SOGGA11 run on tetragonal silicon(IV) sulfide (I-42d), biaxial ε_∥ = +0.8%, (110) plane finished: strain energy per atom = 0.308 meV per atom, average in-plane stress (tensile positive) = 0.398 GPa